Simulation summary

| compound | case | theory | remark | ΔE_rxn (species adsorbed separately) [eV] |
|---|---|---|---|---|
| CH3CH2OH* dissociation to CH3CH2O* and H* on the Ir(111) surface at a Cp precoverage of 1.9 nm⁻² | 1.61 nm² cell | RPBE//rev-vdW-DF2 | not checked against measurements; the layer has a lower arrangement that the search missed | 0.18 |